In₂₇Bi₂₅O (001) (space group P1) by PET-MAD → E_ads(H₂O, molecular) (MLIP energies and geometries) -0.43 eV
MgNiIr₅CdB₂ (100) (space group P2/m) by PET-MAD → E_ads(H₂O, molecular) (MLIP energies and geometries) -0.90 eV